Simulation summary

Task: estimate the r2SCAN on HSE06 geometries result for a C(B)-Mg(B) pair in zinc-blende BN (charge -1, spin 1/2, about C1 symmetry, nucleus: B with 4 N at 1.50 to 1.58 Å, 2.36 Å from the atom with the most spin) (remark: this charge is never the stable one; in a test radical the isotropic part was over 25% off the all-electron value).
Answer: isotropic component of the boron-11 hyperfine interaction 28.5 MHz and dipolar hyperfine coupling T of ¹¹B (A∥ = a_iso + 2T) 2.11 MHz